Computed values

compound & case & functional & remark & result \\
\hline
interstitial H in amorphous In-Ga-Zn oxide (In:Ga:Zn = 1:3:2) & 168-atom sample no. 7 & r²SCAN & a learned potential made the glass; the activation energy is too high, to judge by measurements & long-range migration enthalpy Em from the ground-state site, q = +1 1.11 eV \\
interstitial H in amorphous In-Zn-O with an In/Zn atomic ratio of 1/1 & simulation cell of 162 atoms, sample ID 5 & r²SCAN & a learned potential made the glass; the activation energy is too high, to judge by measurements & long-range migration enthalpy Em from the ground-state site, q = +1 1.36 eV \\
interstitial H in amorphous Ga2O3 & 180-atom sample no. 5 & HISS & a learned potential made the glass; the activation energy is too high, to judge by measurements & long-range migration enthalpy Em from the ground-state site, q = +1 1.60 eV \\
hydrogen interstitial in a-InGaZnO4 & simulation cell of 168 atoms, sample ID 1 & HSE & a learned potential made the glass; the activation energy is too high, to judge by measurements; the highest saddle's energy is only estimated & long-range migration enthalpy Em from the ground-state site, q = +1 1.45 eV \\
interstitial H in amorphous In-Zn-O with an In/Zn atomic ratio of 1/5 & simulation cell of 150 atoms, sample ID 1 & HISS & a learned potential made the glass; the activation energy is too high, to judge by measurements & long-range migration enthalpy Em from the ground-state site, q = +1 1.49 eV \\
interstitial hydrogen in amorphous indium gallium zinc oxide (In:Ga:Zn = 4:1:1) & simulation cell of 174 atoms, sample ID 1 & r²SCAN & a learned potential made the glass; the activation energy is too high, to judge by measurements & long-range migration enthalpy Em from the ground-state site, q = +1 1.55 eV \\
an O vacancy in amorphous Ga-Zn oxide (Ga:Zn = 1:2) & 156-atom sample no. 7 & HSE06 (relaxed in HSE06) & a learned potential made the glass; not checked against measurements; corrected for the glass's own relaxation & long-range migration enthalpy Em from the ground-state site, q = +2 1.62 eV \\
interstitial H in amorphous In-Ga oxide (In:Ga = 3:1) & 180-atom sample no. 7 & HSE06 (relaxed in HSE06) & a learned potential made the glass; the activation energy is too high, to judge by measurements & long-range migration enthalpy Em from the ground-state site, q = +1 1.28 eV \\
interstitial hydrogen in amorphous indium gallium zinc oxide (In:Ga:Zn = 2:1:3) & sample-averaged value & HSE06 (relaxed in HSE06) & a learned potential made the glass; the activation energy is too high, to judge by measurements & long-range migration enthalpy Em from the ground-state site, q = +1 1.37 eV \\
interstitial H in amorphous In-Ga oxide (In:Ga = 1:5) & 180-atom sample no. 8 & HSE & a learned potential made the glass; the activation energy is too high, to judge by measurements & long-range migration enthalpy Em from the ground-state site, q = +1 1.34 eV \\
missing oxygen atom in amorphous Ga-Zn oxide with an Ga-to-Zn atomic ratio of 2:1 & simulation cell of 168 atoms, sample ID 3 & DD-PBE0 & a learned potential made the glass; not checked against measurements & long-range migration enthalpy Em from the ground-state site, q = +2 1.87 eV \\
interstitial hydrogen in amorphous indium gallium zinc oxide (In:Ga:Zn = 5:1:3) & simulation cell of 168 atoms, sample ID 4 & HISS & a learned potential made the glass; the activation energy is too high, to judge by measurements & long-range migration enthalpy Em from the ground-state site, q = +1 1.54 eV \\
oxygen vacancy (V_O) in amorphous indium gallium zinc oxide with In:Ga:Zn = 2:3:1 & simulation cell of 174 atoms, sample ID 5 & DD-PBE0 & a learned potential made the glass; not checked against measurements & long-range migration enthalpy Em from the ground-state site, q = +2 1.56 eV \\
interstitial H in amorphous In-Zn oxide (In:Zn = 1:2) & 156-atom sample no. 7 & HSE06 (relaxed in HSE06) & a learned potential made the glass; the activation energy is too high, to judge by measurements; a lower path may be missing & long-range migration enthalpy Em from the ground-state site, q = +1 1.31 eV \\
oxygen vacancy (V_O) in amorphous indium gallium zinc oxide with In:Ga:Zn = 1:2:1 & simulation cell of 171 atoms, sample ID 8 & DD-PBE0 & a learned potential made the glass; not checked against measurements; corrected for the glass's own relaxation & long-range migration enthalpy Em from the ground-state site, q = +2 1.37 eV \\
oxygen vacancy (V_O) in amorphous indium gallium zinc oxide with In:Ga:Zn = 5:1:6 & sample-averaged value & DD-PBE0 & a learned potential made the glass; not checked against measurements & long-range migration enthalpy Em from the ground-state site, q = +2 1.28 eV \\
an O vacancy in amorphous In-Ga-Zn oxide (In:Ga:Zn = 3:1:1) & 168-atom sample no. 2 & HSE06 (relaxed in HSE06) & a learned potential made the glass; not checked against measurements & long-range migration enthalpy Em from the ground-state site, q = +2 1.71 eV \\
interstitial H in amorphous In-Ga-O with an In/Ga atomic ratio of 1/2 & simulation cell of 180 atoms, sample ID 7 & HSE06 (relaxed in HSE06) & a learned potential made the glass; the activation energy is too high, to judge by measurements & long-range migration enthalpy Em from the ground-state site, q = +1 1.32 eV \\
missing oxygen atom in amorphous In-Zn oxide with an In-to-Zn atomic ratio of 5:1 & simulation cell of 174 atoms, sample ID 5 & HISS & a learned potential made the glass; not checked against measurements; corrected for the glass's own relaxation & long-range migration enthalpy Em from the ground-state site, q = +2 1.39 eV \\
oxygen vacancy (V_O) in amorphous indium gallium zinc oxide with In:Ga:Zn = 2:1:1 & simulation cell of 171 atoms, sample ID 5 & HISS & a learned potential made the glass; not checked against measurements & long-range migration enthalpy Em from the ground-state site, q = +2 1.65 eV \\
missing oxygen atom in amorphous Ga-Zn oxide with an Ga-to-Zn atomic ratio of 1:5 & simulation cell of 150 atoms, sample ID 4 & DD-PBE0 & a learned potential made the glass; not checked against measurements & long-range migration enthalpy Em from the ground-state site, q = +2 1.53 eV \\
hydrogen interstitial in a-In2O3 & simulation cell of 180 atoms, sample ID 3 & HISS & a learned potential made the glass; the activation energy is too high, to judge by measurements; the highest saddle's energy is only estimated & long-range migration enthalpy Em from the ground-state site, q = +1 1.51 eV \\
interstitial H in amorphous In-Ga-Zn oxide (In:Ga:Zn = 3:2:1) & 174-atom sample no. 1 & HSE06 (relaxed in HSE06) & a learned potential made the glass; the activation energy is too high, to judge by measurements & long-range migration enthalpy Em from the ground-state site, q = +1 1.25 eV \\
missing oxygen atom in amorphous In-Ga oxide with an In-to-Ga atomic ratio of 2:1 & simulation cell of 180 atoms, sample ID 2 & HISS & a learned potential made the glass; not checked against measurements & long-range migration enthalpy Em from the ground-state site, q = +2 1.35 eV \\